DFT results

PBEsol run on Pt4MoZrSi6 (No. 6) finished: formation energy = -0.72 eV/atom
LDA run on Zr2HfGeO8 (No. 38) (remark: doubtful: it includes the strain energy of another functional's geometry) finished: formation energy = -3.33 eV/atom
PBEsol run on Au5Rb (No. 191) finished: formation energy = -0.12 eV/atom
PW91 run on GaScN2 (No. 166) finished: formation energy = -1.17 eV/atom
PET-OMAD-S (machine-learned potential) run on Sr2AgCBr (No. 123) finished: formation energy = -0.43 eV/atom
WC run on Mo2Ta3C5 (No. 71) (remark: doubtful: it includes the strain energy of another functional's geometry) finished: formation energy = -0.37 eV/atom
PBE+rVV10L run on Si3GeO8 (No. 12) finished: formation energy = -2.46 eV/atom
PBEsol+D3(BJ) run on GaIn2AlAs2P2 (No. 25) (remark: doubtful: it includes the strain energy of another functional's geometry) finished: formation energy = -0.24 eV/atom
PBEsol+SOC run on AgPAsI (No. 25) (remark: doubtful: it includes the strain energy of another functional's geometry) finished: formation energy = 0.23 eV/atom
PBEsol run on Mn5Pd (P-3m1) finished: formation energy = 0.04 eV/atom
PBE run on Zn2AsH (No. 123) finished: formation energy = 0.19 eV/atom
PET-MAD-S 1.6 (machine-learned potential) run on Al2NP (No. 156) finished: formation energy = -0.82 eV/atom